Simulation summary

r2SCAN+U+rVV10 run on Sr3Fe2O5Br2 (space group I4/mmm) finished: single-axis rms displacement u_rms (Sr, 0 K) = 0.042 Å, single-axis rms displacement u_rms (Fe, 0 K) = 0.038 Å, single-axis rms displacement u_rms (O, 0 K) = 0.061 Å, single-axis rms displacement u_rms (Br, 0 K) = 0.046 Å
r²SCAN run on K2Zn(SeO3)2 (space group R-3m) finished: single-axis rms displacement u_rms (K, 0 K) = 0.063 Å, single-axis rms displacement u_rms (Zn, 0 K) = 0.045 Å, single-axis rms displacement u_rms (Se, 0 K) = 0.039 Å, single-axis rms displacement u_rms (O, 0 K) = 0.066 Å
r2SCAN+rVV10 run on Cr2TiTe4 (space group C2/m) finished: single-axis rms displacement u_rms (Cr, 0 K) = 0.045 Å, single-axis rms displacement u_rms (Ti, 0 K) = 0.047 Å, single-axis rms displacement u_rms (Te, 0 K) = 0.037 Å
r2SCAN+U run on MgMnP4O12 (space group C2/c) finished: single-axis rms displacement u_rms (Mg, 0 K) = 0.052 Å, single-axis rms displacement u_rms (Mn, 0 K) = 0.043 Å, single-axis rms displacement u_rms (P, 0 K) = 0.041 Å, single-axis rms displacement u_rms (O, 0 K) = 0.061 Å
r²SCAN run on chromium(III) nitride (space group P6_3/mmc) finished: single-axis rms displacement u_rms (Cr, 0 K) = 0.035 Å, single-axis rms displacement u_rms (N, 0 K) = 0.048 Å
r²SCAN run on La3Nb2N6 (space group I4/mmm) finished: single-axis rms displacement u_rms (La, 0 K) = 0.034 Å, single-axis rms displacement u_rms (Nb, 0 K) = 0.031 Å, single-axis rms displacement u_rms (N, 0 K) = 0.063 Å
r²SCAN run on Ba3NF3 (space group P2_1/m) finished: single-axis rms displacement u_rms (Ba, 0 K) = 0.040 Å, single-axis rms displacement u_rms (N, 0 K) = 0.075 Å, single-axis rms displacement u_rms (F, 0 K) = 0.072 Å
r²SCAN run on RbSeF5 (space group Pnma) finished: single-axis rms displacement u_rms (Rb, 0 K) = 0.057 Å, single-axis rms displacement u_rms (Se, 0 K) = 0.047 Å, single-axis rms displacement u_rms (F, 0 K) = 0.077 Å
r²SCAN run on MgZnGeO4 (space group P4_122) finished: single-axis rms displacement u_rms (Mg, 0 K) = 0.048 Å, single-axis rms displacement u_rms (Zn, 0 K) = 0.040 Å, single-axis rms displacement u_rms (Ge, 0 K) = 0.033 Å, single-axis rms displacement u_rms (O, 0 K) = 0.050 Å
r2SCAN+rVV10 run on Rb2Ba6Sb5HO (space group I4/mcm) finished: single-axis rms displacement u_rms (Rb, 0 K) = 0.057 Å, single-axis rms displacement u_rms (Ba, 0 K) = 0.043 Å, single-axis rms displacement u_rms (Sb, 0 K) = 0.044 Å, single-axis rms displacement u_rms (O, 0 K) = 0.066 Å, single-axis rms displacement u_rms (H, 0 K) = 0.183 Å
r²SCAN run on Li2ZnW2O8 (space group P-1) finished: single-axis rms displacement u_rms (Li, 0 K) = 0.086 Å, single-axis rms displacement u_rms (Zn, 0 K) = 0.045 Å, single-axis rms displacement u_rms (W, 0 K) = 0.028 Å, single-axis rms displacement u_rms (O, 0 K) = 0.055 Å
r²SCAN run on Sc3Ni20B6 (space group Fm-3m) finished: single-axis rms displacement u_rms (Sc, 0 K) = 0.042 Å, single-axis rms displacement u_rms (Ni, 0 K) = 0.039 Å, single-axis rms displacement u_rms (B, 0 K) = 0.059 Å
r2SCAN+rVV10 run on Cu2MnSiTe4 (space group I-42m) finished: single-axis rms displacement u_rms (Cu, 0 K) = 0.052 Å, single-axis rms displacement u_rms (Mn, 0 K) = 0.052 Å, single-axis rms displacement u_rms (Si, 0 K) = 0.051 Å, single-axis rms displacement u_rms (Te, 0 K) = 0.040 Å
r²SCAN run on BaSm2PtO5 (space group P4/mbm) finished: single-axis rms displacement u_rms (Ba, 0 K) = 0.038 Å, single-axis rms displacement u_rms (Sm, 0 K) = 0.031 Å, single-axis rms displacement u_rms (Pt, 0 K) = 0.027 Å, single-axis rms displacement u_rms (O, 0 K) = 0.060 Å
r²SCAN run on CaIr2O6 (space group Pnma) finished: single-axis rms displacement u_rms (Ca, 0 K) = 0.046 Å, single-axis rms displacement u_rms (Ir, 0 K) = 0.025 Å, single-axis rms displacement u_rms (O, 0 K) = 0.054 Å
r²SCAN run on VCr2C (space group Cmcm) finished: single-axis rms displacement u_rms (V, 0 K) = 0.040 Å, single-axis rms displacement u_rms (Cr, 0 K) = 0.036 Å, single-axis rms displacement u_rms (C, 0 K) = 0.055 Å